Computed values

PBE+D3(BJ) gives Mg₃PSb (Cmme, no. 67) a DOS near EF (about ±0.4 eV) of 0.219 states/eV per atom. r2SCAN+D3(BJ) gives Bi substituting for Te (next to 3 Zr) in HfZrSe2Te2 (P3m1) (12.5% Bi) a DOS near EF (about ±0.4 eV) of 0.224 states/eV per atom. DFT (LDA) gives an Au-on-Rh substitution (Au_Rh) in RhCuAl₄ (I422, no. 97) (1 in 4) a DOS near EF (about ±0.4 eV) of 0.410 states/eV per atom. DFT (LDA) predicts that a Sb-on-Ta substitution (Sb_Ta) in TaMoS₄ (P-3m1, no. 164) (1 in 6) has a DOS near EF (about ±0.4 eV) of 0.287 states/eV per atom. DFT-PBEsol predicts that Al₂Cu (P-3m1, no. 164) has a DOS near EF (about ±0.4 eV) of 0.272 states/eV per atom. DFT-PBEsol gives Fe₈Co₄Ni₃Pd (Pmm2, no. 25) a DOS near EF (about ±0.4 eV) of 1.175 states/eV per atom, a spin polarisation of the electronic states near the Fermi level of -22.62 % and a maximum site-projected spin moment of 2.599 Bohr magnetons. DFT-r2SCAN predicts that C substituting for N (next to 4 Ta and 2 W) in TaWN2 (Pmc21) (25% C) has a DOS near EF (about ±0.4 eV) of 0.233 states/eV per atom. DFT-PBEsol gives an Al-on-Sn substitution (Al_Sn) in Cd₂SnS₂Se (I4mm, no. 107) (1 in 5) a DOS near EF (about ±0.4 eV) of 0.089 states/eV per atom. DFT-PBEsol predicts that Ti₂CN (P4/mmm, no. 123) has a DOS near EF (about ±0.4 eV) of 0.301 states/eV per atom. DFT-r2SCAN gives a Ni-on-Co substitution (Ni_Co) (site 1 of 2) in Co₂Si (Pnma, no. 62) (1 in 16) a DOS near EF (about ±0.4 eV) of 0.606 states/eV per atom, a spin polarisation of the electronic states near the Fermi level of -30.58 %, a cell spin magnetic moment of 11.67 Bohr magnetons and a maximum site-projected spin moment of 1.124 Bohr magnetons. r2SCAN+SOC predicts that Ag substituting for Pt in Ti2PtNiSi2 (Pmn21) (1 in 4) has a DOS near EF (about ±0.4 eV) of 0.499 states/eV per atom. LAK predicts that Nb substituting for Zr in ZrTiN2 (P3m1) (1 in 9) has a DOS near EF (about ±0.4 eV) of 0.301 states/eV per atom. revPBE gives trirutile Fe₂TeO₆ a DOS near EF (about ±0.4 eV) of 0.402 states/eV per atom, a spin polarisation of the electronic states near the Fermi level of -44.62 % and a maximum site-projected spin moment of 1.105 Bohr magnetons. As measured, Fe2TeO6 (P42/mnm) has an ordered moment of 4.19 μB (for Fe, 4.2 K). DFT-r2SCAN predicts that SnSi₃C₂Ge₂ (Pmm2, no. 25) (under +3% of biaxial strain in the (001) plane (on the ordered crystal's own axes)) has a DOS near EF (about ±0.4 eV) of 0.219 states/eV per atom. DFT-PBEsol gives an Al-on-Ta substitution (Al_Ta) in TaSiCSn (Pmm2, no. 25) (12.5% Al) a DOS near EF (about ±0.4 eV) of 0.453 states/eV per atom. GFN1-xTB (tight binding) gives Si₃C (Imm2, no. 44) a DOS near EF (about ±0.4 eV) of 0.173 states/eV per atom. rev-vdW-DF2 gives a neutral Pd vacancy defect (v_Pd) (site 1 of 3) in PtPd₅Si₃ (Amm2, no. 38) (36-atom cell) a DOS near EF (about ±0.4 eV) of 0.231 states/eV per atom. DFT-PBE gives a substitutional Hf impurity (Hf_Ti) (11-fold site) in omega-phase Ti (11.1% Hf) a DOS near EF (about ±0.4 eV) of 1.131 states/eV per atom. optB88-vdW predicts that inverse perovskite Ti₃InN (remark: doubtful) has a DOS near EF (about ±0.4 eV) of 1.041 states/eV per atom. DFT-PBEsol gives a neutral Al vacancy defect (v_Al) in MgCu2-type CeAl₂ (24-atom cell) a DOS near EF (about ±0.4 eV) of 1.919 states/eV per atom, a spin polarisation of the electronic states near the Fermi level of 44.59 %, a cell spin magnetic moment of 6.549 Bohr magnetons and a maximum site-projected spin moment of 0.682 Bohr magnetons. DFT (LDA) gives Ge5SiC2 (R3m) a DOS near EF (about ±0.4 eV) of 0.130 states/eV per atom. WC predicts that CoNi2Ge6 (Immm) has a DOS near EF (about ±0.4 eV) of 0.394 states/eV per atom. DFT-PBEsol predicts that Hf₂TiZr₃N₄ (Cm, no. 8) has a DOS near EF (about ±0.4 eV) of 0.563 states/eV per atom and a mixing energy relative to Hf₃Zr₃N₄ and Ti₃Zr₃N₄ in the Cm structure of -11.47 meV atom⁻¹. DFT-PBEsol gives Ga substituting for Si (next to 1 Ge, 4 Si and 5 W) in W3Ge2Si4 (C2/m) (6.25% Ga) a DOS near EF (about ±0.4 eV) of 0.196 states/eV per atom.